Computed values

r²SCAN predicts that C1 Hf1 [Fm$\bar{3}$m] (in shear on (111) along [11-2], other stresses relaxed) (remark: past the first instability in r2SCAN) has a shortest Hf–C bond length at peak stress among bonds present in the unstrained crystal of 2.05 angstrom and a max. Hf-C interatomic distance at max. stress (zero-strain neighbor list) of 2.69 angstrom.